RPBE ΔSCF on r2SCAN+rVV10 geometries run on pristine TiN (100) facet, C atom (bonded to 3 H and N; one of 2 alike) of intact adsorbed SiH3(NMe2), surface coverage 0.86 nm⁻² (remark: not checked against measurements; the hole is probably overscreened in this small cell) finished: core-level C 1s binding-energy shift (relative to C bonded to 3 H and N in gaseous SiH3(NMe2), after adding the adsorbate-free surface's work function) = -2.25 eV
PBEsol ΔSCF on r2SCAN+rVV10 geometries run on clean (001) face of TiSi₂ in the C54 structure, C atom (in C6MoO5; bonded to Mo, and to 2 Si and 2 Ti of the surface) of reacted Mo(CO)6 (split into C6MoO5 (on Si and Ti) and O (on Si and Ti)), surface coverage 0.64 nm⁻² (remark: not checked against measurements; the thin slab distorts; the surface is metastable, as it has a lower form; other products may be lower) finished: C 1s core-level shift (work function of the adsorbate-free surface added) with respect to C bound to O and Mo in gaseous molybdenum hexacarbonyl = -6.44 eV
RPBE ΔSCF on r2SCAN+rVV10 geometries run on bare Cu(111), C atom (bonded to 3 H and O; one of 4 alike) of intact adsorbed Sn(OMe)4, coverage 1.14 per nm² (remark: not checked against measurements; partly dissociated, with a bond stretched by over 18%; the hole is probably overscreened in this small cell; a charge-transfer final state, so the main line may lie higher) finished: core-level C 1s binding-energy shift (relative to C bonded to 3 H and O in gaseous Sn(OMe)4, after adding the adsorbate-free surface's work function) = -1.00 eV
r2SCAN ΔSCF on r2SCAN+rVV10 geometries run on Ru(0001) (clean surface), C atom (bonded to H, 2 C and Ru; one of 5 alike) of intact adsorbed (benzene)(1,3-cyclohexadiene)ruthenium, surface coverage 0.99 nm⁻² (remark: not checked against measurements; partly dissociated, with a bond stretched by over 18%) finished: core-level C 1s binding-energy shift (relative to C bonded to H, 2 C and Ru in gaseous Ru(C6H6)(chd), a weighted mean over 10 such atoms, after adding the adsorbate-free surface's work function) = -0.83 eV, initial-state part of the C 1s shift (relative to C bonded to H, 2 C and Ru in gaseous Ru(C6H6)(chd), a weighted mean over 10 such atoms, after adding the adsorbate-free surface's work function) = 1.57 eV, final-state (screening) part of the C 1s shift (relative to C bonded to H, 2 C and Ru in gaseous Ru(C6H6)(chd), a weighted mean over 10 such atoms, after adding the adsorbate-free surface's work function) = -2.40 eV
PBEsol ΔSCF on r2SCAN+rVV10 geometries run on α-quartz SiO₂(0001) with a geminal silanol surface concentration of 9.7 × 10¹⁴ cm⁻², C atom (in a molecule with no bond to the surface; bonded to 2 O and C) of intact adsorbed acetic acid, surface coverage 0.70 nm⁻² (remark: not checked against measurements; less sure, as electrons probably drifted into a level that the hole pulls down) finished: C 1s XPS chemical shift referenced to the C atom bonded to C and 2 O in the free AcOH molecule = 0.27 eV
PBEsol ΔSCF on r2SCAN+rVV10 geometries run on hydroxylated (001) surface of anatase TiO₂ with 4.7 terminal OH groups per nm², C atom (in C11H19O2Ti; bonded to 3 H and C; 2.1 Å above the adsorbate-free surface's top heavy atom; one of 2 alike) of the adsorbed product of the step O-Ti(C5Me5)(OMe)2* + H2O → O-Ti(C5Me5)(OH)(OMe)* + MeOH (earlier: Ti(C5Me5)(OMe)3 binds at O-H and loses OMe as MeOH), surface coverage 0.78 nm⁻² (remark: not checked against measurements; the real surface's full reconstruction is left out; the product may have lower forms) finished: core-level C 1s binding-energy shift (relative to C bonded to 3 H and C in gaseous Ti(C5Me5)(OMe)3) = 0.11 eV
PBEsol ΔSCF on r2SCAN+rVV10 geometries run on clean monoclinic HfO₂(-111) surface, C atom (in C9H24HfN3; bonded to 3 H and N; C-N 1.46 Å) of the adsorbed product of the step Hf(NEtMe)4 → Hf(NEtMe)3* + NEtMe*, surface coverage 0.76 nm⁻² (remark: not checked against measurements; the product may have lower forms) finished: carbon 1s core-electron binding-energy shift relative to C bonded to 3 H and N in gaseous Hf(NEtMe)4, averaged over 4 such atoms = -0.32 eV
HSE06 ΔSCF on r2SCAN+rVV10 geometries run on hydroxylated β-Ga₂O₃(010) (5.8 terminal OH/nm², 5.8 bridging OH/nm²), C atom (in C2F3O2; bonded to 3 F and C) of the adsorbed product of the step OH* + CF3COOH → O2CCF3* + H2O, surface coverage 0.73 nm⁻² (remark: not checked against measurements; the product may have lower forms) finished: C 1s XPS chemical shift referenced to the C atom bonded to C and 3 F in the free CF₃COOH molecule = -1.38 eV
PBEsol ΔSCF on r2SCAN geometries run on zinc-blende AlAs (F-43m), C on As's site next to a vacancy of As, charge 0, atom: C with 4 Al at 1.95 to 2.04 Å, part of the defect (remark: such values missed their lab check; one k-point can split like atoms by about 0.3 eV) finished: C 1s core-level binding energy shift relative to substitutional C on the As site in charge state -1 = 0.41 eV
r2SCAN ΔSCF run on 4H-SiC (P6₃mc, hexagonal), Sc_Si-C_Si, 4H polytype, charge -1, on the Si site with 4 C at 1.88 to 1.89 Å, atom: C with 4 C at 1.60 to 1.71 Å, part of the defect (remark: such values missed their lab check) finished: C 1s BE shift referenced to the mean over C sites in the pristine host = 2.95 eV, initial-state term of ΔEB(C 1s) (reference: mean over C sites in the perfect lattice) = 3.12 eV, final-state relaxation contribution to the C 1s BE shift from the perfect-lattice C site average = -0.17 eV
HSE06 ΔSCF on r2SCAN+rVV10 geometries run on Si0.5Ge0.5(100)-(2×1), with one H on each dimer atom, C atom (in C5H9O2; bonded to 3 H and C; one of 2 alike) of reacted acetylacetone (enol) (turned into C5H9O2 (with H from the slab, on Si)), coverage 0.82 per nm² (remark: not checked against measurements; one random arrangement of the alloy; other products may be lower) finished: core-level shift of C 1s with respect to the C bonded to 3 H and C in gaseous acetylacetone, averaged over 2 such atoms = -1.86 eV
PBEsol ΔSCF on r2SCAN+rVV10 geometries run on pristine RuAl (110) facet, C atom (in C4H9S; bonded to 2 H and 2 C; one of 2 alike) of reacted BuSH (split into C4H9S (on Ru) and H (on Ru)), surface coverage 1.00 nm⁻² (remark: not checked against measurements; other products may be lower) finished: core-level C 1s binding-energy shift (relative to C bonded to 2 H and 2 C in gaseous BuSH, the lower in binding energy of 2 such, after adding the adsorbate-free surface's work function) = -1.22 eV